Computed values

MACE-MPA-0 (machine-learned potential) predicts that β-niobium subnitride has an average volume per atom of 13.8 Å³/atom.
r²SCAN predicts that LaYAl2O6 in I-42m (biaxial ε_∥ = -2%, (001) plane) has a calculated minimum direct band gap of 3.996 eV.
Stillinger-Weber (force field) predicts that ordered CdS0.5Se0.5 in Cm has an average volume per atom of 26.2 Å³/atom.
revPBE predicts that KMoSO in R3m has a calculated bandgap energy of 0.00 eV.
PET-OMat-S+D3(BJ) (machine-learned potential) gives BiTaCl8 in P2 an E_f of -1.47 eV per atom.
GGA-PBEsol predicts that RbCaHfNbO6 in F-43m has an E_f of -2.95 eV per atom.
GGA-PBE predicts that InAgO in Cmme (remark: doubtful: it includes the strain energy of another functional's geometry) has an E_f of -0.26 eV per atom.
WC predicts that AgAl in P-6m2 (biaxial ε_∥ = -0.8%, (0001) plane) has a DOS within ~0.2 eV of E_F of 0.225 states/eV per atom and an average electron speed at the Fermi level of 9.930 10⁵ m/s.
GGA-PBEsol predicts that ordered K0.5Li0.5TaO3 in C2 (remark: without LO-TO splitting) has a highest phonon wavenumber at q = 0 (without LO–TO splitting) of 775 cm^-1.
PW91 gives ZrTaC2 in Fd-3m an average volume per atom of 12.1 Å³/atom.
MACE-MPA-0 (machine-learned potential) gives Pb2HfSnO6 in P4/mmm an E_f of -2.11 eV per atom.
GGA-PBE gives diamond cubic Si in Fd-3m a Voigt–Reuss–Hill shear modulus of 62.12 GPa, an E_Hill of 151.1 GPa and a total-energy difference E − E_R-3 of -159.5 meV/atom. Experiment gives Si (Fd-3m) a shear modulus of 68.1 GPa (Voigt average of single-crystal constants) and a Young's modulus of 179 GPa.
PET-OMat-S (machine-learned potential) predicts that SnSi11 in R3 has an E_f of 0.05 eV per atom.
PBE+D4 gives InGaNSb in P3m1 (remark: doubtful) an average electron speed at the Fermi level of 4.354 10⁵ m/s.
GGA-PBE predicts that ordered HgS0.5Se0.5 in P3m1 (remark: doubtful: it includes the strain energy of another functional's geometry) has an E_f of -0.14 eV per atom.
GGA-PBE predicts that Co8NiB2Si4 in I-42m has a net magnetization of 0.11 μB/atom.
r²SCAN predicts that LiNbS3 in R3c (-4.5% (0001) biaxial strain, out-of-plane dimension fixed) has a harmonic average of the effective mass of holes over crystal directions of 0.603 m_e, a strain energy E_s of 32.57 meV/atom and an average in-plane stress (σ_xx + σ_yy)/2 (tensile > 0) of -6.584 GPa.
r²SCAN predicts that BeGa2O4 in P2_1/m has an average volume per atom of 11.2 Å³/atom.
GGA-PBE predicts that a sheet of CoBr2 has a conduction band minimum below the vacuum level of 5.62 eV.
GGA-PBE predicts that NaNbO2 in P6_3/mmc has a C33 of 248.4 GPa and a C44 of 71.76 GPa.
GGA-PBEsol gives Ag3Sn4 in Amm2 a DOS within ~0.2 eV of E_F of 0.366 states/eV per atom.
MACE-MPA-0 (machine-learned potential) gives SbTaN2O in Fmmm (remark: without LO-TO splitting) a highest phonon wavenumber at q = 0 (without LO–TO splitting) of 858 cm^-1.
GGA-PBEsol predicts that TiCo2Al2 in I4mm ([100] axis strained uniaxially by -1%) has a DOS within ~0.2 eV of E_F of 0.713 states/eV per atom, a strain energy E_s of 0.812 meV/atom and a uniaxial tensile stress (negative in compression) of -2.010 GPa.
GGA-PBEsol predicts that MnFeNi6 in Fm-3m (biaxial ε_∥ = -0.75%, (001) plane) has an average volume per atom of 10.7 Å³/atom.